a perovskite superlattice with SrTiO3 and BaTiO3 layered parallel to the (110) plane (1 and 3 cation planes in turn, stress-free) was studied in DFT (LDA) (remark: not checked against measurements), where its E − 0.25 E(perovskite SrTiO3) − 0.75 E(perovskite BaTiO3) equals 15.5 meV per formula unit.